| Crystal | Space group | Functional | Result |
|---|---|---|---|
| Ba3Sr6Ag | P21/m | DFT (r2SCAN) | distance between the nearest strontium and silver atoms 3.35 Å; distance between the nearest barium and silver atoms 3.48 Å; distance between the nearest barium and strontium atoms 3.89 Å |
| Rb2 S1 Sb2 Te3 | P1 | r2SCAN+rVV10 | distance between the nearest antimony and sulfur atoms 2.39 Å; distance between the nearest antimony and tellurium atoms 2.78 Å; distance between the nearest rubidium and sulfur atoms 3.32 Å |
| Ge1 O5 Pt1 Sr1 | C2/c | DFT (r2SCAN) | distance between the nearest germanium and oxygen atoms 1.76 Å; distance between the nearest platinum and oxygen atoms 1.98 Å; distance between the nearest strontium and oxygen atoms 2.36 Å |
| F8 Hg1 Li2 Pd1 | Cmmm | DFT (r2SCAN) | distance between the nearest palladium and fluorine atoms 1.91 Å; distance between the nearest lithium and fluorine atoms 1.98 Å; distance between the nearest mercury and fluorine atoms 2.07 Å |
| Fe6 Hf5 Ti1 | Immm | DFT (r2SCAN) | distance between the nearest hafnium and iron atoms 2.64 Å; distance between the nearest titanium and iron atoms 2.65 Å |
| Au1 Ga3 La2 | Fmmm | DFT (r2SCAN) | nearest-neighbour Ga–Ga distance 2.48 Å; distance between the nearest gold and gallium atoms 2.60 Å; distance between the nearest lanthanum and gold atoms 3.27 Å |
| Ba2CuBr6 | P21/c | r2SCAN+rVV10 | distance between the nearest copper and bromine atoms 2.43 Å; distance between the nearest barium and bromine atoms 3.25 Å |
| As4 Co3 Cu1 La2 | P-4m2 | DFT (r2SCAN) | distance between the nearest cobalt and arsenic atoms 2.35 Å; distance between the nearest copper and arsenic atoms 2.52 Å; distance between the nearest lanthanum and arsenic atoms 3.15 Å |